Formula, Symmetry, Method, Remark, Result
orthorhombic La3CuGe2, Pnma, r²SCAN, -, mean Bader basin volume (La) 26.2 Å³; mean Bader basin volume (Cu) 19.1 Å³; mean Bader basin volume (Ge) 31.7 Å³
Sr3Tc2O7, I4/mmm, r²SCAN, -, distance to the next valence band of its spin 0.00 eV
rhombohedral La2MgRuO6, R-3, r²SCAN, -, quadrupole coupling size (Mg) 2.15 MHz; highest NQR line (Mg) 0.646 MHz; field gradient Vzz (Ru) -17.6 ×10²¹ V/m²; field gradient's asymmetry (Ru) 0.00; quadrupole coupling size (Ru) 195 MHz; highest NQR line (Ru) 58.6 MHz
monoclinic K2Li2UTe4, C2/m, r2SCAN+rVV10 shifted to the HSE06 gap, -, calculated onset above band gap 0.19 eV; onset of direct absorption at 10 per μm 2.73 eV; direct absorption at 589 nm 1.2 per μm; efficiency of an ideal solar cell 0.5 μm thick by direct absorption 16.6 %
trigonal WMo2Te2Se2S2, P3m1, r2SCAN+rVV10, -, calculated band gap 0.00 eV
monoclinic Ta3Rh7, C2/m, r²SCAN, -, interband ε2 (0.5 eV) 76; interband ε2 (0.75 eV) 46; interband ε2 (1 eV) 38; interband ε2 (1.25 eV) 33; interband ε2 (1.5 eV) 31; interband ε2 (2 eV) 32
tetragonal Sr2Au4AlSn3, P-4m2, r²SCAN, -, resistivity times mean free path along worst axis 18.5 ×10⁻¹⁶ Ω m²
rhombohedral K3Sr3OsO8, R-3m, r²SCAN, -, energy of formation -2.08 eV per atom
monoclinic K2Dy2NpSe6, C2/m, r2SCAN+rVV10, -, electron mass (along b) 2.2 m_e; electron mass (along a) 5.5 m_e
orthorhombic SrCu5P3, Cmcm, r²SCAN, -, field gradient Vzz (Sr) -0.57 ×10²¹ V/m²; field gradient's asymmetry (Sr) 0.76; quadrupole coupling size (Sr) 4.22 MHz; highest NQR line (Sr) 0.668 MHz
ScHf5C6, C2/m, r²SCAN, -, field gradient Vzz (Sc) 0.11 ×10²¹ V/m²; field gradient's asymmetry (Sc) 0.21; quadrupole coupling size (Sc) 0.596 MHz; highest NQR line (Sc) 0.127 MHz
SrLaZnRuO6, Pc, r2SCAN shifted to the HSE06 gap, -, refractive index at 589 nm (at 54° from c) 2.48; refractive index at 589 nm (at 19° from a) 2.50; refractive index at 589 nm (along b) 2.51
Y6PtTe3S2, C2/m, r2SCAN+rVV10, "metallic, and in good metals electrons carry most of the heat", bulk over shear modulus 1.59; longitudinal sound speed 4.41 km/s; transverse sound speed 2.58 km/s; mean sound speed 2.86 km/s; Debye temperature 288 K; minimum lattice thermal conductivity 0.61 W/(m K)
monoclinic Mg3Au4Ga2, C2/m, r²SCAN, -, unscreened plasma energy of free electrons 6.89 eV; least unscreened plasma energy over polarisations 6.22 eV; lowest plasmon 12.14 eV; plasmonic quality −ε1/ε2 at 633 nm 1.1; sunlight absorbed by an opaque piece 24 %; daylight through a 10 nm film 28 %
rhombohedral Ba2InMoO6, R-3m, r2SCAN+U, -, mean electron mass 7.90 electron masses
monoclinic Ca3Pd4Sn2, C2/m, r²SCAN, -, mean Bader charge (Ca) 1.41 e; mean Bader charge (Pd) -0.98 e; mean Bader charge (Sn) -0.15 e